First-principles data

Crystal  Space group  Method  Average volume per atom [Å^3/atom]
rhombohedral Cs3NbSeTe3  R3m  PET-OMat-S (machine-learned potential)  49.2
SnSi6C  P3m1  DFT-LDA  18.9